crystal & space group & case & functional & remark & result \\
\hline
tetragonal bismuth sodium titanate (NaBiTi₂O₆) & P4mm & neutral point defect V_{Ti}, 40-atom cell & DFT (r2SCAN) & - & average outward displacement of the defect's nearest neighbors -0.281 Å \\
tetragonal La₂Au₂Al & P4/mbm & neutral point defect V_{Al}, 30-atom cell & DFT (r2SCAN) & - & average outward displacement of the defect's nearest neighbors 0.127 Å; greatest distance moved by any host atom 0.264 Å \\
tetragonal Zr₈C₄O & P4̄m2 & neutral point defect V_{C} (site 3 of 3), 26-atom cell & DFT (r2SCAN) & - & average outward displacement of the defect's nearest neighbors 0.058 Å; greatest distance moved by any host atom 0.125 Å \\
monoclinic CsBC₄N₄ & C2/c & neutral point defect V_{B}, 40-atom cell & hybrid DFT (HSE06) & - & average outward displacement of the defect's nearest neighbors -0.218 Å; greatest distance moved by any host atom 0.872 Å \\
Zr5C2N3 & I4/mmm & neutral C vacancy, 50-atom cell & DFT (r2SCAN) & - & average outward displacement of the defect's nearest neighbors 0.078 Å; greatest distance moved by any host atom 0.109 Å \\
PtPd3Se8 & C2/m & neutral Pd vacancy (site 2 of 2), 36-atom cell & r2SCAN+rVV10 & doubtful: the cell, or its vacuum, may be too small for this result & average outward displacement of the defect's nearest neighbors 0.133 Å; greatest distance moved by any host atom 0.379 Å \\
monoclinic RbAg₃Se₂ & C2/m & neutral point defect Ag_{Se} (site 1 of 2), 36-atom cell & DFT (r2SCAN) & - & average outward displacement of the defect's nearest neighbors 0.153 Å; greatest distance moved by any host atom 0.671 Å \\
monoclinic ordered Sn₀.₂₅Ge₀.₇₅O₂ & P2/m & neutral point defect V_{O} (site 4 of 4), 48-atom cell & DFT (r2SCAN) & - & average outward displacement of the defect's nearest neighbors -0.018 Å; greatest distance moved by any host atom 0.056 Å \\
trigonal Cd₂Zn₆S₅Se₃ & P3m1 & neutral point defect S_{Se} (next to 4 Cd), 48-atom cell & DFT (r2SCAN) & - & average outward displacement of the defect's nearest neighbors -0.086 Å; greatest distance moved by any host atom 0.132 Å \\
orthorhombic CaLa₃Pt₂ & Pmc2₁ & neutral point defect Ca_{Pt} (next to 2 Ca and 5 La), 24-atom cell & DFT (r2SCAN) & - & average outward displacement of the defect's nearest neighbors 0.238 Å; greatest distance moved by any host atom 0.758 Å \\
monoclinic TlCr₅S₈ & C2/m & neutral point defect V_{Cr} (site 3 of 3), 28-atom cell & DFT (r2SCAN) & not the ground state & average outward displacement of the defect's nearest neighbors 0.095 Å; greatest distance moved by any host atom 0.643 Å \\
trigonal YAlSi₂ & P3̄m1 & neutral point defect V_{Si} (4-fold site), 32-atom cell & DFT (r2SCAN) & - & average outward displacement of the defect's nearest neighbors -0.281 Å; greatest distance moved by any host atom 0.376 Å \\
rhombohedral MgCdZn₄S₆ & R3m & neutral point defect V_{Cd}, 48-atom cell & DFT (r2SCAN) & - & average outward displacement of the defect's nearest neighbors -0.188 Å; greatest distance moved by any host atom 0.212 Å \\
tetragonal MgCd₅Te₆ & P4̄m2 & neutral point defect Mg_{Cd} (site 1 of 3), 24-atom cell & DFT (r2SCAN) & - & average outward displacement of the defect's nearest neighbors -0.036 Å; greatest distance moved by any host atom 0.040 Å \\
trigonal W₂SSe₂Te & P3m1 & neutral point defect V_{Se} (site 1 of 2), 24-atom cell & r2SCAN+D3(BJ) & - & average outward displacement of the defect's nearest neighbors -0.110 Å; greatest distance moved by any host atom 0.140 Å \\
rhombohedral Al₅PAs₂Sb₂ & R3m & neutral point defect Sb_{As} (site 1 of 2), 70-atom cell & DFT (r2SCAN) & - & average outward displacement of the defect's nearest neighbors 0.148 Å; greatest distance moved by any host atom 0.165 Å \\
hexagonal tricalcium silicate (Ca₃SiO₅) & P6₃mc & neutral point defect V_{O} (site 3 of 3), 36-atom cell & hybrid DFT (HSE06) & - & average outward displacement of the defect's nearest neighbors -0.142 Å; greatest distance moved by any host atom 0.150 Å \\
triclinic La₁₃Zn₂ & P1̄ & neutral point defect V_{La} (site 1 of 7), 30-atom cell & DFT (r2SCAN) & - & average outward displacement of the defect's nearest neighbors -0.043 Å; greatest distance moved by any host atom 0.495 Å \\
tetragonal BaCuAsS₄ & I4̄ & neutral point defect As_{Cu}, 28-atom cell & DFT (r2SCAN) & - & average outward displacement of the defect's nearest neighbors -0.242 Å; greatest distance moved by any host atom 0.908 Å \\
tetragonal NbNi₄Al₅ & P4/mmm & neutral point defect V_{Nb}, 40-atom cell & DFT (r2SCAN) & - & average outward displacement of the defect's nearest neighbors -0.051 Å; greatest distance moved by any host atom 0.081 Å \\
rhombohedral Cd₆HgS₆Se & R3m & neutral point defect V_{Cd} (site 4 of 6), 42-atom cell & DFT (PBEsol) & - & average outward displacement of the defect's nearest neighbors -0.103 Å; greatest distance moved by any host atom 0.164 Å \\
monoclinic ordered In₀.₇₅Ga₀.₂₅Sb & C2 & neutral point defect V_{Sb} (site 2 of 2), 24-atom cell & DFT (r2SCAN) & - & average outward displacement of the defect's nearest neighbors 0.134 Å; greatest distance moved by any host atom 0.475 Å \\
triclinic Hf₄Zr₃C₂N₅ & P1 & neutral point defect Hf_{Zr} (site 2 of 3), 42-atom cell & DFT (r2SCAN) & - & average outward displacement of the defect's nearest neighbors -0.024 Å; greatest distance moved by any host atom 0.029 Å \\
monoclinic Co₃C₂Se₂O₁₀ & C2/m & neutral point defect V_{Co} (site 2 of 2), 34-atom cell & DFT (r2SCAN) & - & average outward displacement of the defect's nearest neighbors 0.154 Å; greatest distance moved by any host atom 0.457 Å \\
rhombohedral MgSc₄PtCu₂ & R3̄m & neutral point defect V_{Sc} (8-fold site), 32-atom cell & DFT (r2SCAN) & - & average outward displacement of the defect's nearest neighbors -0.166 Å; greatest distance moved by any host atom 0.770 Å \\
orthorhombic AgMnTiS₄ & Imma & neutral point defect S_{Ag}, 28-atom cell & DFT (PBEsol) & - & average outward displacement of the defect's nearest neighbors -0.067 Å; greatest distance moved by any host atom 0.376 Å \\
SrPd4Si2 & P42/mnm & neutral Pd vacancy, 28-atom cell & DFT (r2SCAN) & - & average outward displacement of the defect's nearest neighbors -0.010 Å; greatest distance moved by any host atom 0.256 Å \\
HgI2 & - & neutral Hg vacancy in a sheet, 24-atom cell & DFT (r2SCAN) & doubtful: the result may have an error that comes from the set-up or the analysis & average outward displacement of the defect's nearest neighbors -0.583 Å \\
tetragonal Ba₂ZnIn₃Ga₄ & P4̄m2 & neutral point defect V_{In} (4-fold site), 30-atom cell & DFT (r2SCAN) & - & average outward displacement of the defect's nearest neighbors -0.102 Å; greatest distance moved by any host atom 0.171 Å \\
monoclinic Mg₃CdZn₂Se₆ & Cm & neutral point defect V_{Se} (site 6 of 6), 36-atom cell & DFT (r2SCAN) & - & average outward displacement of the defect's nearest neighbors -0.303 Å; greatest distance moved by any host atom 0.756 Å \\
hexagonal Pt₃In & P6₃/mmc & neutral point defect V_{In}, 24-atom cell & DFT (r2SCAN) & - & average outward displacement of the defect's nearest neighbors -0.051 Å; greatest distance moved by any host atom 0.074 Å \\
tetragonal LaMnNP & P4/nmm & neutral point defect V_{La}, 32-atom cell & DFT (PBEsol) & - & average outward displacement of the defect's nearest neighbors 0.109 Å; greatest distance moved by any host atom 0.113 Å \\